compound & system & theory & remark & result \\
\hline
vacant Al site near the interface of SiO2 on both polar faces of Al0.25Ga0.75N & d = 3.9 Å from interface 2 into Al0.25Ga0.75N, (000-1) N-face of Al0.25Ga0.75N abutting SiO2, NN: 4 N & HSE06 & one site in one model & total spin magnetic moment (q = -1) 2 μB; d(N–N), shortest across the vacancy in the -1 charge state 3.55 Å; largest atomic Hirshfeld spin population, on N, charge state -1 0.76 μB \\
S on Sb's site in free-standing monolayer antimonene (buckled honeycomb) & - & HSE06 & such sites, shapes and spins missed their lab check & N_↑ − N_↓ (q = +1) 0.0 μB; nearest-neighbor S–Sb distance in charge state +1 2.58 Å; net Bader charge of S in the +1 charge state -0.79 e; N_↑ − N_↓ (q = 0) 1 μB; nearest-neighbor S–Sb distance in charge state 0 2.47 Å; net Bader charge of S in the 0 charge state -0.82 e \\